Calculated properties

| Compound | Space group | System | Method | Remark | Result |
|---|---|---|---|---|---|
| PtAl₂ (platinum dialuminide) | Fm3̄m | vacancy-assisted Ta migration, substitutional on the Al site, paired with an Al vacancy, chemical potentials limited by the elemental phases or spontaneous vacancy formation, competing compounds neglected | PBEsol on r2SCAN geometries | the same calculation in r2SCAN missed its lab check; diffusion in real samples may be far faster | activation energy of diffusion with equilibrium vacancies (Pt-rich) 2.43 eV; activation energy of diffusion with equilibrium vacancies (Al-rich) 3.73 eV |
| (111)-oriented polar orthorhombic HfO₂ (space group Pca2_1) between short-circuited (0001)-oriented ruthenium electrodes | - | 6 cation planes thick, hcp Ru strained to fit the film, abrupt single-domain model, polarization counted from cubic fluorite, with 1/2 O added and 1/2 H added for each outermost cation at its top interface, polarized away from the top interface | PBEsol on r2SCAN+rVV10 geometries | not checked against measurements; includes any change in the interface's reconstruction | energy change from the stoichiometric interface (relative to O2 and H2 at 0 K, uncorrected) -2.74 eV per OH added |
| cubic BN (F-43m) doped with Se on 3.12% of the N sites (2.7×10²¹ cm⁻³) | - | neutral dopants in a periodic supercell, undoped r2SCAN lattice parameters, without SOC | TASK on r2SCAN geometries | not checked against measurements | Fermi level above the conduction band edge (undoped host with as many electrons in jellium) 0.790 eV |
| the aqueous cleavage of the Ge-O bond of Ge(GeH3)(OH)2-OGeH3 (a cluster model of germanium's native oxide) by H3PO4 | - | 3 further explicit waters, etchant at 1 mol/L, associative path | ωB97M-V/SMD//B3LYP-D4 | this method missed its lab check | Gibbs energy of the reactant complex relative to the separated reactants (25 °C) 6.8 kJ/mol; Gibbs energy of the first transition state relative to the separated reactants (Ge-O forms and H transfer, 25 °C) 47.7 kJ/mol; Gibbs energy of the intermediate relative to the separated reactants (adduct, 25 °C) 26.6 kJ/mol; Gibbs energy of the product complex relative to the separated reactants (25 °C) 15.6 kJ/mol |
| homogeneous gas reaction in which WH₂(O)F₂ and AlH₃ swap ligands to yield WH₃(O)F and AlH₂F | - | - | collision theory for hard spheres 5 Å across | not checked against measurements; no saddle was found, and the real rate may be far lower; the pair may be trapped as a complex | log10 of an upper bound on the rate constant in cm³ molecule⁻¹ s⁻¹ (100 °C, high-pressure limit) -9.4; log10 of an upper bound on the rate constant in cm³ molecule⁻¹ s⁻¹ (200 °C, high-pressure limit) -9.3; log10 of an upper bound on the rate constant in cm³ molecule⁻¹ s⁻¹ (300 °C, high-pressure limit) -9.3; log10 of an upper bound on the rate constant in cm³ molecule⁻¹ s⁻¹ (400 °C, high-pressure limit) -9.2 |
| heavily As-doped diamond (Fd-3m, doping concentration 5.5 × 10²¹ cm⁻³, 3.12% of C lattice sites) | - | neutral dopants in a periodic supercell, undoped r2SCAN lattice parameters, without SOC | LAK on r2SCAN geometries | not checked against measurements | dopant scattering potential for electrons (rms matrix element times cell volume, between states 1.25 Å⁻¹ apart and 0.34 eV from the band edge) 14 eV Å³ |
| lithium and tantalum co-doped GaN, rocksalt phase, at 8.33% and 8.33% of the cation sites, respectively | - | unstressed, disorder represented by a single Ga₄₀Li₄Ta₄N₄₈ quasirandom cell | HSE06 on r2SCAN+rVV10 geometries | this method missed its lab check | calculated band gap (counting any defect levels) 2.77 eV |
| clean (110) surface of tungsten | - | P atom (bonded to 3 H, and to W of the surface) of intact adsorbed PH3, coverage 0.88 × 10¹⁴ cm⁻² | r2SCAN+rVV10 | at best metastable, as a reacted form is lower | shortest bond length P-H 1.41 Å; longest bond length P-H 1.42 Å; bond length P-W (to the surface) 2.47 Å; height above the adsorbate-free surface's top heavy atom 2.5 Å |
| gaseous GeCl2I | - | name: dichloroiodogermyl radical | binary-encounter-Bethe (BEB) theory on G0W0 levels//ωB97X-D3(BJ) | not checked against measurements | electron energy at the peak of the ionization cross section 60 eV |
| 4H-SiC | P63mc | Ca on C's site, 4H polytype, hexagonal (h) C site, charge +2, Ca relaxed off the site, no free-carrier scattering, averaged over directions | HSE06 (partly with r2SCAN force constants) + T-matrix and Boltzmann transport | the same calculation in r2SCAN missed its lab check on dopants that give free carriers; the defect's scattering is probably a little low; may not be converged in the phonon mesh; rough, as it's largely extrapolated to long waves; rough, as its electronic state depends on the k-points | lattice thermal conductivity at 300 K (1e21 defects/cm³) 54.1 W/(m K) |
| TaB2 | P6/mmm | Ag migration by the vacancy mechanism, on Ta's site, paired with a vacancy of Ta | PBEsol on r2SCAN geometries | not checked against measurements | solute-vacancy binding energy (positive if they attract) 0.11 eV |
| β-ZrF₄(100) with one added ZrF₄ unit | - | ligand transfer F* + TiCl4 → Cl* + TiFCl3, which hands Cl to the added Zr atom (originally bonded to 6 F; already with 2 Cl in place of as many F), simulation cell with a 1.54 nm² cross-section parallel to the surface | ωB97M-V//r2SCAN+rVV10 | not checked against measurements; other bonds change too | reaction energy (from the separated reactants to the separated products) 0.11 eV; desorption energy of the gaseous product 0.42 eV |
| O vacancy near the interface of a-Al₂O₃ on ML MoS₂ | - | 1.5 Å deep in a-Al₂O₃, measured from interface 1 | HSE06+D3(BJ) | one site in one model; one charge is only metastable; this method missed its lab check | transition level above valence band of monolayer MoS2 (+1/0) 2.23 eV |
| the reaction acac* + N2H4* → Hacac* + NH2NH* on Ir(100) | - | Hacac: acetylacetone (enol), acac: acetylacetonate | RPBE//rev-vdW-DF2 | the barrier may be too low, as DFT didn't follow the whole path | activation barrier from the separately adsorbed reactants 0.69 eV |
| interstitial La in amorphous GeO₂ | - | defect charge 0, energetically preferred site of each cell, arithmetic mean over cells | DFT (r2SCAN) | this method missed its lab check; a learned potential made the glass; charge or spin leaves the guest in some cells | distance from La to its nearest atom 2.18 Å |
| SrF₂ (strontium fluoride) | Fm3̄m | fluorite structure, (111)[112̄] shear, other stress components relaxed | DFT (r2SCAN) | - | true shear stress (at 1.4% shear strain) 0.52 GPa; true shear stress (at 3.5% shear strain) 1.31 GPa; true shear stress (at 7% shear strain) 2.63 GPa; true shear stress (at 10.5% shear strain) 3.96 GPa; true shear stress (at 14% shear strain) 5.29 GPa; true shear stress (at 17.5% shear strain) 6.60 GPa |
| reaction Al(EtCp)I* → Al(EtCp)* + I* on Al-terminated NiAl(100) | - | - | harmonic transition-state theory on r2SCAN+rVV10//rev-vdW-DF2 | the same calculation in rev-vdW-DF2 missed its lab check on barriers; an adsorbate's ring lies on the surface, and has nearly left its metal; close to its periodic image, so may depend on the cell's size | log10 of the forward rate constant in s⁻¹ (200 °C) 11.3; log10 of the forward rate constant in s⁻¹ (300 °C) 11.6; log10 of the forward rate constant in s⁻¹ (400 °C) 11.7; log10 of the backward rate constant in s⁻¹ (300 °C, per site at unit coverages) 8.5 |
| bare GaAs (110) substrate | - | Cl atom (bonded to As of the surface) of reacted ClF3 (split into Cl (on As), F (on As) and 2 × F (on Ga)), coverage 0.74 × 10¹⁴ cm⁻² | r2SCAN+rVV10 | other products may be lower | bond length Cl-As (to the surface) 2.22 Å; height above the adsorbate-free surface's top heavy atom 2.0 Å |
| RhAl (rhodium aluminide) | Pm3̄m | vacancy-assisted Ta migration, replacing rhodium, with a rhodium-site vacancy as its partner | optB86b-vdW on r2SCAN geometries | - | magnetic moment of Ta (in the lowest state) 0 μB |
| NiSi | Pnma | randomly placed Mg atoms on Si sites, 6.2 per 100 lattice sites, or 12% of the Si sites, atoms at rest, averaged over directions | LDA + Kubo-Greenwood on PBEsol geometries | a cell changed shape, which a film might not allow | residual resistivity 50.1 μΩ cm; residual resistivity per defect concentration 8.0 μΩ cm per % of sites |
| indium gallium oxide (amorphous, 2 In per 1 Ga) | - | O atom (bonded to 1 In and 2 Ga; 1.82 Å from the defect) at interstitial H (charge +1; as a hydroxyl; nearest metals Ga at 2.4 Å, In at 2.6 Å, Ga at 2.8 Å, Ga at 2.9 Å and In at 3.0 Å) | HSE06 on r2SCAN geometries | such values missed their lab check; a learned potential made the glass | quadrupole coupling C_Q of ¹⁷O 5.18 MHz |
| indium gallium oxide (amorphous, 1 In per 1 Ga) | - | Ga atom (bonded to 5 O; 2.72 Å from the defect) at interstitial H (charge -1; as a hydroxyl; nearest metals Ga at 2.3 Å, Ga at 2.6 Å, In at 2.6 Å, Ga at 2.7 Å and In at 2.7 Å) | DFT (r2SCAN) | such values missed their lab check; a learned potential made the glass; metals trap two of the electrons, and in HSE06 such forms are almost never as stable as charge +1; includes a lasting rearrangement of the glass | quadrupole coupling C_Q of ⁷¹Ga 9.4 MHz; field-gradient asymmetry η 0.84 |
| an extra Ir atom in amorphous ZrSiO4 | - | charge +1, Fermi level at mid-gap, mean over cells' lowest sites | r2SCAN+rVV10 on r2SCAN geometries | not checked against measurements; a learned potential made the glass | solution energy (against bulk Ir) 2.72 eV; solution energy (against a free Ir atom) -4.85 eV |
| quartz (silica) | P3₂21 | Zr_Si–S_O pair, spin-polarized, total moment 0 μB at charge state +2 and 1 μB at charge state +1, not the lowest-energy structure but a metastable one at charge state +1 | DFT (r2SCAN) | it has rearranged away from the named sites; the carrier changes its orbital on the way; one vibration describes it poorly; from an extrapolated curve; such barriers missed their lab check, and real ones can be far lower | Marcus capture barrier (electron capture at charge +2) 0.89 eV; Marcus capture barrier (hole capture at charge +1) 0.47 eV |